Simulation summary

Task: estimate the HSE06 on r2SCAN+rVV10 geometries result for an R-type WS₂ homobilayer with AbA BcB stacking (εxx = εyy = -4%, atomic planes listed from the bottom, A/B/C for anions and a/b/c for cations) (remark: not checked against measurements).
Answer: VBM at K relative to the vacuum level above -5.974 eV, fraction of the VBM probability density in layer 1 from the bottom 0.00 %, fraction of the VBM probability density in layer 2 from the bottom 100 %, conduction band edge at a fraction 0.51 of the path from Γ to K with respect to the vacuum level above the slab -3.802 eV, share of the CBM partial charge density in layer 1 from the bottom 55 % and share of the CBM partial charge density in layer 2 from the bottom 45 %

Q: What does HSE06 on r2SCAN+rVV10 geometries give for a bilayer of MoSSe (S-Mo-Se from the bottom) in AbA BaB stacking (stacking notation starts at the bottom, capitals mark anions) (remark: not checked against measurements)?
A: The valence band edge Ev at the zone centre relative to the vacuum above the top surface is -4.864 eV, the fraction of the VBM probability density in layer 1 from the bottom is 83 %, the fraction of the VBM probability density in layer 2 from the bottom is 17 %, the energy of the conduction band bottom at K with the top-side vacuum level set to zero is -3.632 eV, the share of the CBM partial charge density in layer 1 from the bottom is 0.00 % and the share of the CBM partial charge density in layer 2 from the bottom is 100 %.

Q: What does rev-vdW-DF2 with spin-orbit coupling give for a parallel bilayer of SnS2 on GaS in AbbA CaB stacking (sites lettered from the bottom, anions in capitals, strained to a common lattice) (remark: not checked against measurements)?
A: The valence band maximum with respect to the top-side vacuum level, at 0.25 of the Γ→K distance is -6.298 eV, the fraction of the VBM probability density in layer 1 from the bottom is 90 %, the fraction of the VBM probability density in layer 2 from the bottom is 10 %, the CBM at M vs. vacuum (top surface) is -5.434 eV, the share of the CBM partial charge density in layer 1 from the bottom is 2 % and the share of the CBM partial charge density in layer 2 from the bottom is 98 %.

Task: estimate the rev-vdW-DF2 result for an AbA BcB CaC AbA homostructure of 4 WSe₂ monolayers (stacking notation starts at the bottom, capitals mark anions) (remark: not checked against measurements).
Answer: VBM relative to the vacuum level above -5.170 eV and conduction band edge Ec relative to the vacuum level on the upper side -4.089 eV

Q: What does DFT (LDA) give for a 5-layer stack of MoS2 in AbA BcB CaC AcA CaC stacking (stacking notation starts at the bottom, capitals mark anions) (remark: not checked against measurements)?
A: The VBM relative to the vacuum level above is -5.457 eV and the conduction band edge Ec relative to the vacuum level on the upper side is -4.657 eV.

Q: What does HSE06 on r2SCAN+rVV10 geometries give for a bilayer of WSSe (Se-W-S from the bottom) on WSe2 in AbA CbC stacking (sites lettered from the bottom, anions in capitals, strained to a common lattice) (remark: not checked against measurements)?
A: The valence band edge Ev at the zone centre relative to the vacuum above the top surface is -6.072 eV, the fraction of the VBM probability density in layer 1 from the bottom is 18 %, the fraction of the VBM probability density in layer 2 from the bottom is 82 %, the energy of the conduction band bottom at K with the top-side vacuum level set to zero is -4.188 eV, the share of the CBM partial charge density in layer 1 from the bottom is 0.00 % and the share of the CBM partial charge density in layer 2 from the bottom is 100 %.

Task: estimate the HSE06 on r2SCAN+rVV10 geometries result for a 5-layer stack of InSe in AbbA CaaC AbbA CaaC AbbA stacking (sites lettered from the bottom, anions in capitals) (remark: not checked against measurements).
Answer: valence band edge relative to the vacuum level above the top surface (at 0.09 of the distance from Γ to M) -5.876 eV, fraction of the VBM probability density in layer 1 from the bottom 9 %, fraction of the VBM probability density in layer 2 from the bottom 25 %, fraction of the VBM probability density in layer 3 from the bottom 32 %, fraction of the VBM probability density in layer 4 from the bottom 25 % and fraction of the VBM probability density in layer 5 from the bottom 9 %

Q: What does rev-vdW-DF2 give for a 0°-aligned SnS₂-on-HfS₂ heterobilayer in the AbC AbC registry (registry given bottom first, anions in caps, strained to a shared lattice constant a) (remark: not checked against measurements)?
A: The VBM relative to the vacuum level above is -6.636 eV and the conduction band edge Ec relative to the vacuum level on the upper side is -5.509 eV.

Task: estimate the r2SCAN+rVV10 result for a 3-layer stack of α-In2Se3 (fourfold side down) in AbBcA BaAcB AbBcA stacking (sites lettered from the bottom, anions in capitals) (remark: not checked against measurements; rough, as the gap is nearly or fully closed).
Answer: valence band edge relative to the vacuum level above the top surface (at 0.30 of the distance from Γ to M) -6.708 eV, fraction of the VBM probability density in layer 1 from the bottom 0.00 %, fraction of the VBM probability density in layer 2 from the bottom 0.00 %, fraction of the VBM probability density in layer 3 from the bottom 100 %, energy of the conduction band bottom at the zone centre with the top-side vacuum level set to zero -6.782 eV and share of the CBM partial charge density in layer 1 from the bottom 0.00 %

Q: What does r2SCAN+rVV10 give for monolayer SnS in the SnS-type structure (uniaxial strain ε = +2% (armchair), other in-plane axis fixed, optimized from a polar initial guess) (remark: not checked against measurements)?
A: The valence band edge Ev at the zone centre relative to the vacuum above the top surface is -5.002 eV and the conduction band edge at a fraction 0.80 of the path from Γ to Y with respect to the vacuum level above the slab is -3.116 eV.

Q: What does rev-vdW-DF2 give for a bilayer of WSSe (Se-W-S from the bottom) on MoSSe (Se-Mo-S from the bottom) in AbA CbC stacking (registry given bottom first, anions in caps, strained to a shared lattice constant a) (remark: not checked against measurements)?
A: The VBM relative to the vacuum level above is -5.975 eV and the conduction band edge Ec relative to the vacuum level on the upper side is -5.182 eV.

Task: estimate the rev-vdW-DF2 with spin-orbit coupling result for the AbA CaC AbA configuration of a WSe₂/MoSe₂/WSe₂ heterostack (bottom → top) (registry given bottom first, anions in caps, strained to a shared lattice constant a) (remark: not checked against measurements).
Answer: VBM at K relative to the vacuum level above -5.077 eV, fraction of the VBM probability density in layer 1 from the bottom 49 %, fraction of the VBM probability density in layer 2 from the bottom 1 %, fraction of the VBM probability density in layer 3 from the bottom 49 %, conduction band edge at a fraction 0.56 of the path from Γ to K with respect to the vacuum level above the slab -4.178 eV and share of the CBM partial charge density in layer 1 from the bottom 17 %

Task: estimate the DFT (LDA) result for an antiparallel bilayer of GaS in AbbA CbbC stacking (stacking notation starts at the bottom, capitals mark anions) (remark: not checked against measurements).
Answer: VBM relative to the vacuum level above -6.053 eV and conduction band edge Ec relative to the vacuum level on the upper side -4.081 eV

Task: estimate the optB86b-vdW result for a 5-layer stack of BN in Ab Ca Bc Ca Ab stacking (stacking notation starts at the bottom, capitals mark anions) (remark: not checked against measurements).
Answer: VBM relative to the vacuum level above -5.772 eV and conduction band edge Ec relative to the vacuum level on the upper side -1.572 eV

Q: What does HSE06 on r2SCAN+rVV10 geometries give for an AbA-BcB-stacked parallel H-MoTe₂ bilayer (4 GPa pressure applied perpendicular to the layers, first letter is the lowest site, anion sites in capitals) (remark: not checked against measurements)?
A: The valence band edge Ev at the zone centre relative to the vacuum above the top surface is -4.855 eV, the fraction of the VBM probability density in layer 1 from the bottom is 47 %, the fraction of the VBM probability density in layer 2 from the bottom is 53 %, the energy of the conduction band bottom at K with the top-side vacuum level set to zero is -3.859 eV, the share of the CBM partial charge density in layer 1 from the bottom is 100 % and the share of the CBM partial charge density in layer 2 from the bottom is 0.00 %.

Task: estimate the rev-vdW-DF2 result for bilayer PtS₂ stacked AbC AcB with one layer rotated in plane by 180° (stacking notation starts at the bottom, capitals mark anions) (remark: not checked against measurements).
Answer: VBM relative to the vacuum level above -5.966 eV and conduction band edge Ec relative to the vacuum level on the upper side -4.931 eV

Q: What does rev-vdW-DF2 give for AbA/CaC/BcB/CbC-stacked 4-layer MoSe₂ (stacking notation starts at the bottom, capitals mark anions) (remark: not checked against measurements)?
A: The VBM relative to the vacuum level above is -5.195 eV and the conduction band edge Ec relative to the vacuum level on the upper side is -4.276 eV.

Task: estimate the rev-vdW-DF2 with spin-orbit coupling result for the AbC BcA stacking configuration of the parallel PtSe₂-on-HfS₂ bilayer (registry given bottom first, anions in caps, strained to a shared lattice constant a) (remark: not checked against measurements).
Answer: valence band edge Ev at the zone centre relative to the vacuum above the top surface -5.556 eV, fraction of the VBM probability density in layer 1 from the bottom 0.00 %, fraction of the VBM probability density in layer 2 from the bottom 100 %, CBM at M vs. vacuum (top surface) -5.253 eV, share of the CBM partial charge density in layer 1 from the bottom 99 % and share of the CBM partial charge density in layer 2 from the bottom 1 %

Q: What does DFT-r2SCAN give for monolayer SnTe in the SnS structure (subjected to -2% biaxial strain, after structural optimization of a polar input geometry) (remark: not checked against measurements)?
A: The VBM relative to the vacuum level above is -3.964 eV and the conduction band edge Ec relative to the vacuum level on the upper side is -3.311 eV.

Task: estimate the HSE06 on r2SCAN+rVV10 geometries result for a parallel vdW bilayer with the lower MoS₂ layer on AbA sites and the upper WS₂ layer on CaC sites (registry given bottom first, anions in caps, strained to a shared lattice constant a) (remark: not checked against measurements).
Answer: valence band edge Ev at the zone centre relative to the vacuum above the top surface -5.801 eV, fraction of the VBM probability density in layer 1 from the bottom 40 %, fraction of the VBM probability density in layer 2 from the bottom 60 %, energy of the conduction band bottom at K with the top-side vacuum level set to zero -4.153 eV, share of the CBM partial charge density in layer 1 from the bottom 100 % and share of the CBM partial charge density in layer 2 from the bottom 0.00 %

Task: estimate the HSE06 on r2SCAN+rVV10 geometries result for a vertical heterostructure of one PtSe₂ monolayer on one polar α-In₂Se₃-type Ga₂S₃ monolayer (1×1 PtSe₂ on the tetrahedral side of a 1×1 polar layer strained to match, P toward PtSe₂) (remark: not checked against measurements).
Answer: valence band edge Ev at the zone centre relative to the vacuum above the top surface -6.107 eV, fraction of the VBM probability density in layer 1 from the bottom 0.00 %, fraction of the VBM probability density in layer 2 from the bottom 100 %, lowest conduction-band energy referred to the vacuum above (at 0.44 of the way from the zone centre to M) -4.141 eV, share of the CBM partial charge density in layer 1 from the bottom 3 % and share of the CBM partial charge density in layer 2 from the bottom 97 %

Q: What does DFT (LDA) give for a bilayer of H-WSTe (S-W-Te from the bottom) on WSe2 in AbA CaC stacking (sites lettered from the bottom, anions in capitals, strained to a common lattice) (remark: not checked against measurements)?
A: The VBM relative to the vacuum level above is -3.762 eV and the conduction band edge Ec relative to the vacuum level on the upper side is -3.303 eV.

Task: estimate the rev-vdW-DF2 result for a parallel bilayer of CdI2-type PbCl2 on InSe in AbbA CaB stacking (registry given bottom first, anions in caps, strained to a shared lattice constant a) (remark: not checked against measurements).
Answer: VBM relative to the vacuum level above -6.026 eV and conduction band edge Ec relative to the vacuum level on the upper side -4.819 eV

Task: estimate the rev-vdW-DF2 result for a 3-layer stack of MoSi2N4 in AbBcBbA BaAcAaB AbBcBbA stacking (stacking notation starts at the bottom, capitals mark anions) (remark: not checked against measurements).
Answer: VBM relative to the vacuum level above -5.501 eV and conduction band edge Ec relative to the vacuum level on the upper side -3.831 eV

Task: estimate the rev-vdW-DF2 with spin-orbit coupling result for a vertical heterostructure of one SnS₂ monolayer on one polar α-In₂Se₃-type Ga₂Se₃ monolayer ((1×1)/(1×1) heterostructure, polar layer lattice-matched by strain and polarized away from the SnS₂ on its six-coordinate side) (remark: not checked against measurements).
Answer: valence band edge relative to the vacuum level above the top surface (at 0.24 of the distance from Γ to M) -5.964 eV, fraction of the VBM probability density in layer 1 from the bottom 100 %, fraction of the VBM probability density in layer 2 from the bottom 0.00 %, CBM at M vs. vacuum (top surface) -5.445 eV, share of the CBM partial charge density in layer 1 from the bottom 9 % and share of the CBM partial charge density in layer 2 from the bottom 91 %

Task: estimate the optB86b-vdW result for an antiparallel bilayer of ZrSe2 in AbC AcB stacking (under a vertical pressure of 8 GPa, sites lettered from the bottom, anions in capitals) (remark: not checked against measurements).
Answer: VBM relative to the vacuum level above -5.641 eV and conduction band edge Ec relative to the vacuum level on the upper side -5.247 eV

Q: What does optB86b-vdW give for a bilayer of H-MoSTe (S-Mo-Te from the bottom) on WSe2 in AbA BcB stacking (sites lettered from the bottom, anions in capitals, strained to a common lattice) (remark: not checked against measurements)?
A: The VBM relative to the vacuum level above is -3.845 eV and the conduction band edge Ec relative to the vacuum level on the upper side is -3.472 eV.

Task: estimate the DFT (LDA) result for bilayer SnSe₂ stacked AbC AcB with one layer rotated in plane by 180° (εxx = εyy = +4%, atomic planes listed from the bottom, A/B/C for anions and a/b/c for cations) (remark: not checked against measurements).
Answer: VBM relative to the vacuum level above -6.018 eV and conduction band edge Ec relative to the vacuum level on the upper side -5.627 eV

Q: What does HSE06 on r2SCAN+rVV10 geometries give for AbBcA BaCcB-stacked bilayer Ga₂Se₃ (α-In₂Se₃ structure) with the tetrahedral sides facing outward (stacking notation starts at the bottom, capitals mark anions) (remark: not checked against measurements)?
A: The valence band edge relative to the vacuum level above the top surface (at 0.32 of the distance from Γ to M) is -5.250 eV, the fraction of the VBM probability density in layer 1 from the bottom is 66 %, the fraction of the VBM probability density in layer 2 from the bottom is 34 %, the energy of the conduction band bottom at the zone centre with the top-side vacuum level set to zero is -3.545 eV, the share of the CBM partial charge density in layer 1 from the bottom is 46 % and the share of the CBM partial charge density in layer 2 from the bottom is 54 %.

Q: What does PBEsol with spin-orbit coupling give for a CuInP₂S₆ monolayer (CuInP₂S₆-type) (under +1% biaxial strain, relaxed from a polar initial structure, polarization up) (remark: not checked against measurements)?
A: The valence band edge Ev at the zone centre relative to the vacuum above the top surface is -5.860 eV and the energy of the conduction band bottom at the zone centre with the top-side vacuum level set to zero is -4.229 eV.

Task: estimate the rev-vdW-DF2 with spin-orbit coupling result for a parallel bilayer of CdI2-type CaCl2 on InSe in AbbA CaB stacking (registry given bottom first, anions in caps, strained to a shared lattice constant a) (remark: not checked against measurements).
Answer: valence band maximum with respect to the top-side vacuum level, at 0.19 of the Γ→K distance -6.043 eV, fraction of the VBM probability density in layer 1 from the bottom 96 %, fraction of the VBM probability density in layer 2 from the bottom 4 %, energy of the conduction band bottom at the zone centre with the top-side vacuum level set to zero -4.611 eV, share of the CBM partial charge density in layer 1 from the bottom 97 % and share of the CBM partial charge density in layer 2 from the bottom 3 %

Q: What does rev-vdW-DF2 give for an antiparallel bilayer of WSi2N4 on MoSi2N4 in AbBcBbA CbBaBbC stacking (registry given bottom first, anions in caps, strained to a shared lattice constant a) (remark: not checked against measurements)?
A: The VBM relative to the vacuum level above is -5.364 eV and the conduction band edge Ec relative to the vacuum level on the upper side is -3.842 eV.